Simulation summary

[mBEEF] InZrLa2O (space group P4/mmm): volume = 23.6 Å³/atom
[r2SCAN] diiron silicide (space group P-3m1), (0001)-plane biaxial strain: +1% (remark: doubtful): volume = 10.9 Å³/atom
[r2SCAN] Li2GeSe3 (space group Imm2), (001)-plane biaxial strain: +2%: volume = 24.0 Å³/atom
[PET-OMAD-S+D3(BJ) (machine-learned potential)] GaSc4YN6 (space group Pmmm): volume = 11.2 Å³/atom